Computed values

compound & symmetry & method & energy separation between the two highest valence bands [eV] \\
\hline
magnesium zinc oxide MgZn$_{7}$O$_{8}$ & Cm, monoclinic & r2SCAN meta-GGA & 0.00 \\